V2B in I4/mcm; WC; N(E) within ~0.2 eV of E_F 0.624 states/eV per atom
C₁₈H₁₀Cl₂ in P1̄, under an applied pressure of 1 GPa; r2SCAN+D3(BJ); calculated E_g 1.16 eV
CdS in R3m, +3% uniaxial strain along [1-100]; LDA; reciprocal of the direction-averaged inverse hole effective mass 0.321 m_e; strain energy per atom 3.408 meV/atom; σ_uniaxial (tensile > 0) 1.596 GPa [experimental value: unstrained CdS (P63mc): hole mass 0.8 m_e (density-of-states)]
Pt4Co4Al in I4/mmm; LDA (remark: without LO-TO splitting); highest phonon wavenumber at q = 0 (without LO–TO splitting) 356 cm-1
CoNi7 in P-6m2; EAM (force field); lowest zone-centre optic mode frequency (negative when imaginary) 136.2 cm-1
Cd₅OSe₄ in I4̄m2; r²SCAN; Debye temperature (elastic) 181.5 K
HfIrSn in F-43m; r²SCAN; D_calc 12.84 g/cc; average nearest-neighbour interatomic distance 2.739 Å; lattice constant a 6.326 Å; minimum pair distance r_min around Ir sites 2.739 Å
HfVS₃Te in P3m1, biaxially strained by +3% in the (0001) plane; r²SCAN; N(E) within ~0.2 eV of E_F 0.371 states/eV per atom; spin polarization P close to the Fermi level 80.94 %; highest spin magnetic moment among all atomic sites 1.551 μ_B
IrRhSi₂ in P2₁/m, biaxially strained by +1% in the (010) plane; OFR2; volume 13.9 Å^3/atom
Cu₆Fe₂ZrS₈ in P4̄m2; r²SCAN (remark: not the ground state); magnetization M 0.42 μB/atom
C₄H₁₂Pb in Pnma; r2SCAN+D3(BJ); conduction-band effective mass 0.57 m_e
Hf₆RhIn₂ in P6̄2m; PBEsol; E_form -0.33 eV per atom